Ni(111) with adsorbed CH$_{3}$C(CH$_{2}$)OH / optB88-vdW//rev-vdW-DF2 (remark: the same calculation in rev-vdW-DF2 missed its lab check on binding energies) / harmonic free energy of adsorption at 10 Pa (200 °C) 0.21 eV / harmonic free energy of adsorption at 10 Pa (300 °C) 0.48 eV / harmonic free energy of adsorption at 10 Pa (400 °C) 0.75 eV
AlN (wurtzite), Ca content 16.7% and Si content 16.7% of cation sites, (0001) film at 0% biaxial strain, one quasi-random Al32Ca8Si8N48 cell / r²SCAN+rVV10 (remark: not checked against measurements) / static permittivity perpendicular to c (at fixed strain) 9.11 / static permittivity along c (at fixed strain) 10.88
Hf(NEtMe)4 adsorbed on amorphous Al2O3 with 7.2 OH per nm², coverage 0.45 per nm², intact / r²SCAN+rVV10 (remark: one small patch, and a learned potential made the glass; the surface is metastable, as it has a lower form; at best metastable, as a reacted form is lower in r2SCAN+rVV10) / net Bader charge on the adsorbate 0.04 e / vacuum level shift on adsorption -0.46 eV
Ru(10$\bar{1}$1) with adsorbed cyclo-C(CH$_{2}$CH)CH(O)CHCHCHCH / RPBE//rev-vdW-DF2 (remark: the same calculation in rev-vdW-DF2 missed its lab check) / formation energy (against CH4(g), H2O(g) and H2(g)) 9.61 eV
a single Cu adatom on Co(0001) with Ga in a quarter of its top layer / transition-state theory on r²SCAN+rVV10 with RPBE's prefactor (remark: not checked against measurements; the added element's arrangement is assumed) / rate per path of hopping in the easiest direction (25 °C) 1e+06 s⁻¹ / rate per path of hopping in the easiest direction (100 °C) 1.8e+07 s⁻¹ / rate per path of hopping in the easiest direction (250 °C) 4.7e+08 s⁻¹ / rate per path of hopping in the easiest direction (400 °C) 2.9e+09 s⁻¹
Si(100)-(2×1), with one OH and one H on each dimer, and every OH on the same side of the row, cell's unreacted Si-H bonds (4, held in place) around the step O-H* + Hf(NEtMe)4 → O-Hf(NEtMe)3* + HNEtMe, 1.2 nm² cell / PBEsol Born charges (remark: not checked against measurements; the product may have lower forms; rough, from few k-points) / summed infrared intensity of their stretches (after the step, field normal to the surface) 46 km/mol
Cu (Fm$\bar{3}$m), Al_Cu-H_i pair, 108-site supercell, 3.14 Å apart, sharing 3 host neighbours, H beside 6 Cu / r2SCAN / shortest H-Cu distance 1.82 Å
TiSi (Pnma), (101) surface, outer planes as cut: Si/TiSi/Ti/Ti at depths of 0.0/0.4/1.4/1.8 Å, axes: 6.5 × 3.6 × 5.0 Å / optB88-vdW//rev-vdW-DF2 (remark: not checked against measurements) / work function 4.84 eV
substitutional N at the Ta site 1.3 Å below the Al-terminated Al$_{3}$Ta(110) surface, N relaxes off the site / BEEF-vdW on rescaled rev-vdW-DF2 geometries (remark: the same calculation in rev-vdW-DF2 missed its lab check on pure metals) / substitution energy (N taken from gaseous NH3 minus 3/2 H2, Ta returned to solid Ta) 2.29 eV / segregation energy (from the like site 4.0 Å deep, negative if this site is favored) -0.04 eV
gas-phase dissociation NbMe3 → NbMe2 + CH3 / B2GP-PLYP-D3(BJ)//ωB97X-D3(BJ) (remark: not checked against measurements) / bond dissociation energy at 0 K 2.76 eV
gas-phase negative ion formation via e⁻ + BHBr → BH⁻ + Br / PBE0-D3(BJ)//ωB97X-D3(BJ) (remark: not checked against measurements) / thermochemical threshold energy at 0 K 3.62 eV
melt-quenched amorphous InGaZnO$_{4}$ (quench rate 270 K/ps), O atom (of a hydroxyl; neighbours Zn at 2.08 Å (which has 5 O), Zn at 2.11 Å (4 O), In at 2.19 Å (5 O); H at 0.975 Å; 0.98 Å from the defect) at interstitial H (charge +1; as a hydroxyl; nearest metals Zn at 2.5 Å, Zn at 2.5 Å, In at 2.7 Å, Ga at 3.0 Å and Ga at 3.0 Å), 1 eV broadening, energy scale calibrated to ZnO's measured peak / r²SCAN with half a core hole (remark: not checked against measurements; a learned potential made the glass) / peak cross-section of the O K-edge absorption (1st of 3 peaks) 1.13 Mb / peak cross-section of the O K-edge absorption (2nd of 3 peaks) 1.41 Mb / peak cross-section of the O K-edge absorption (3rd of 3 peaks) 0.86 Mb
IrAl (Pm$\bar{3}$m), native Ir interstitial / r2SCAN (remark: this method missed its lab check on diffusion in compounds) / migration barrier 0.46 eV
W (Im-3m), interstitial H, most stable site, H next to 4 W, H taken from H2 gas / r²SCAN+rVV10 on rescaled r²SCAN geometries / solution energy (without zero-point energy) 0.92 eV / solution energy (with zero-point energy from r2SCAN) 1.05 eV
the gas-phase reaction Ag(NMe2) → AgH + MeN=CH2 / PBE0-D3(BJ) / magnitude of the transition state's imaginary frequency 957 cm-1 / C-H distance in the transition state (breaking bond) 1.456 Å / Ag-N distance in the transition state (breaking bond) 2.369 Å / Ag-H distance in the transition state (forming bond) 1.853 Å
α-AlF$_{3}$ (R$\bar{3}$c), C interstitial, in the growth that favours it most, with chemical potentials relative to the elements of 0 eV for C / r²SCAN with HSE06 band edges (remark: a lower state may be missing; an unsure finite-size correction; not checked against measurements) / formation energy with Fermi level at valence band top (charge +3) -3.07 eV / formation energy with Fermi level at valence band top (charge +2) -1.39 eV
HfF4(100) with one added HfF4 unit, ligand transfer F* + BCl3 → Cl* + BFCl2, which hands Cl to the added Hf atom (originally bonded to 6 F), 1.52 nm² cell / HSE06-D3(BJ)//r²SCAN+rVV10 (remark: r2SCAN+rVV10 missed its lab check on barriers; a higher saddle may lie on the way) / activation barrier (from the adsorbed state) 0.53 eV / transition-state energy (relative to the separated reactants) -0.30 eV / reverse barrier (from the adsorbed products) 0.35 eV / overall barrier (largest rise from any state to a later one, desorption included) 0.53 eV
cubic BAs, N interstitial, charge -1, no free-carrier scattering, 1e20 defects/cm³ / HSE06 (partly with r²SCAN force constants) + T-matrix and Boltzmann transport (remark: the same calculation in r2SCAN missed its lab check on dopants that give free carriers; from a small supercell, whose images affect the defect strongly; rough, as an atom is too loosely held to be harmonic; rough, as it relaxed to another structure than r2SCAN's; that move may be an artifact of one k-point; rough, as its distortion may be an artifact of one k-point) / lattice thermal conductivity at 300 K (with only the defect's force-constant change, as if it had no mass) 220 W/(m K)
α-cristobalite SiO$_{2}$(101) with single silanols (one OH per surface Si) at 4.9 per nm², reaction O-Hf(NEt2)3* + H2S → O-Hf(NEt2)2(SH)* + HNEt2 (co-reactant's ligand exchange; following O-H* + Hf(NEt2)4 → O-Hf(NEt2)3* + HNEt2; the grafted Hf is bonded to one O and one OH of the surface), 1.63 nm² cell / transition-state theory on r²SCAN+rVV10 (remark: this method missed its lab check on barriers; a higher saddle may lie on the way; a lower path may exist) / log10 of the rate of crossing the barrier in s⁻¹ (from the gas at 1 Torr, per free site, 100 °C) -2.1 / log10 of the rate of crossing the barrier in s⁻¹ (from the gas at 1 Torr, per free site, 200 °C) -1.0 / log10 of the rate of crossing the barrier in s⁻¹ (from the gas at 1 Torr, per free site, 300 °C) -0.3 / log10 of the rate of crossing the barrier in s⁻¹ (from the gas at 1 Torr, per free site, 400 °C) 0.2 / log10 of the rate constant of crossing the barrier in s⁻¹ (from the adsorbed state, 100 °C) 2.6 / log10 of the rate constant of crossing the barrier in s⁻¹ (from the adsorbed state, 200 °C) 4.8
hydroxylated tetragonal SrTiO3(001), SrO-ended, with 3.3 OH that bridge two Sr and 3.3 lattice OH per nm², surface Ti atom (bonded to 6 O; 3.6 Å below the surface's top heavy atom; one of 4 alike) / r²SCAN ΔSCF on r²SCAN+rVV10 geometries (remark: its lab check passed, but had no case like this; the real surface's full reconstruction is left out; the surface is metastable, as it has a lower form; its calibration, in a metal, may not carry over; less sure for a transition metal in a compound) / core-level Ti 2p3/2 binding energy (from the vacuum level, calibrated to one measured line) 460.59 eV
Si dangling bond (backed by three O) with added F near the interface of SiO2 on Si(110), 4.3 Å into the amorphous SiO2 from interface 2 / HISS (remark: one site in one model; the site was built around H, so may be tight; a lower structure may be missing; not checked against measurements) / binding energy (positive if bound) relative to a free F atom (charge 0 before and after) 7.07 eV / binding energy (positive if bound) relative to a free F atom (Fermi level at the VBM of Si) 5.99 eV / binding energy (positive if bound) relative to a free F atom (Fermi level at mid-gap of Si) 6.69 eV / binding energy (positive if bound) relative to a free F atom (Fermi level at the CBM of Si) 7.07 eV
amorphous Si$_{36}$F$_{8}$O$_{68}$ representing fluorosilicate glass (SiOF) with 7 at.% F, reaction Si-F + NH3 → Si-NH2 + HF of one molecule with one Si-F bond, at one 1.58 Å bond picked for a low transition state, with the attacked Si bonded to F at 1.58, O at 1.60, O at 1.61 and O at 1.62 Å, and the leaving F to Si at 1.58 Å, the 1st of 2 such / transition-state theory on r²SCAN+rVV10 (remark: not checked against measurements; the glass is a bond-switching model; other bonds change too; may be several orders of magnitude too high; the highest of 2 saddles; rough, as the saddle's unstable mode wasn't resolved; no tunnelling or back reaction) / log10 of the rate constant in s⁻¹ (once the molecule is beside the bond, 25 °C) 2.9 / log10 of the rate per bond in s⁻¹ (in equilibrium with the gas at 1 bar, 25 °C) -3.4
gaseous Zr(MeCp)(OMe), name: methoxo(methylcyclopentadienyl)zirconium / binary-encounter-Bethe (BEB) theory on Hartree-Fock orbitals with an ωB97M-V threshold (remark: not checked against measurements; Hartree-Fock's electronic state may differ from DFT's) / total electron-impact ionization cross section at 8 eV 0.957 Å² / total electron-impact ionization cross section at 10 eV 2.12 Å² / total electron-impact ionization cross section at 12 eV 3.54 Å² / total electron-impact ionization cross section at 15 eV 5.79 Å² / total electron-impact ionization cross section at 20 eV 10.3 Å² / total electron-impact ionization cross section at 30 eV 16.9 Å²
gaseous Ni(CO)(N2), name: carbonyl(dinitrogen)nickel / binary-encounter-Bethe (BEB) theory on Hartree-Fock orbitals with an ωB97M-V threshold (remark: not checked against measurements; its ionization threshold is unsure; Hartree-Fock's electronic state may differ from DFT's) / total electron-impact ionization cross section at 50 eV 7.25 Å² / total electron-impact ionization cross section at 70 eV 8.31 Å² / total electron-impact ionization cross section at 100 eV 8.78 Å² / total electron-impact ionization cross section at 200 eV 8.08 Å² / total electron-impact ionization cross section at 500 eV 5.48 Å² / total electron-impact ionization cross section at 1000 eV 3.56 Å²